ordered Sc2S1.5Se1.5, two-dimensional structure by SCAN -> calculated widest gap near the Fermi level 1.875 eV, calculated gap between filled and empty levels 1.875 eV
VTaSb2O10 in Cm by LDA+U -> hole mass (harmonic mean over directions) 2.050 m_e
hcp rhenium by DFT (PBEsol) -> density of states within about 0.4 eV of the Fermi level 0.827 states/eV per atom
Sc2AlInN4 (scandium aluminum indium nitride) in Pmm2 by DFT (PBE) -> energy of formation -1.06 eV per atom
Ru-Cu-Al compound RuCu4Al10 in R-3m by RPBE -> density of states within about 0.4 eV of the Fermi level 0.341 states/eV per atom
laitakarite (Bi4Se3), neutral antisite bismuth on the selenium sublattice (6-fold site), 28-atom supercell, Se-rich conditions by PBE+D3 (remark: doubtful: it includes the strain energy of another functional's geometry) -> defect formation energy 1.92 eV
ordered Zr0.5Ti0.5Si in Pmn2_1, (010) face, slab thickness = 20.3 Å by DFT (r2SCAN) -> calculated band gap 0.00 eV
NaCl-type zirconium monoarsenide, neutral oxygen in an interstitial position, 32-atom supercell, Zr-rich conditions by MACE-MPA-0 (machine-learned potential) -> defect formation energy -2.30 eV
ordered In0.375Ga0.625N in P3m1 by DFT (LDA) -> calculated widest gap near the Fermi level 0.312 eV, calculated gap between filled and empty levels 0.312 eV
lutetium oxychloride in P4/nmm by SevenNet-l3i5 (machine-learned potential) -> volume 19.1 Å³ per atom
CdI2-type magnesium iodide, two-dimensional structure, 2 monolayers by DFT (LDA) -> electron affinity 3.01 eV
TiGeO4 in P-42_1m, neutral oxygen self-interstitial, supercell size: 24 atoms, reference: pure elements by DFT (PBE) -> defect formation energy 1.98 eV